Calculated properties

NaBiHf2O6 (space group R3), on the lattice of NaBiTi2O6
functional: r²SCAN+rVV10
electron effective mass: 0.53 m_0